RPBE on r²SCAN geometries predicts that W on Hf's site in amorphous Hf41Si11N48 (mean over sites) (remark: not checked against measurements; a learned potential made the glass; sites were chosen for an easy hop of the host's atom) has a binding energy to a neighbouring Hf vacancy (positive if they attract) of -0.28 eV.